PtPdNiSi6 (space group Imm2) | PBEsol | volume: 15 A^3/atom
defect chalcopyrite CdAl2Te4 | PBE0@PBE | calculated bandgap: 3.0 eV
rhombohedral Ru3NiSi8 (space group R-3m) | PBE | volume: 15 A^3/atom
rhombohedral BaB2ZrO6 (space group R-3), (0001) plane strained biaxially by +2%, remaining dimensions unchanged | optB88-vdW | calculated minimum direct band gap: 4.077 eV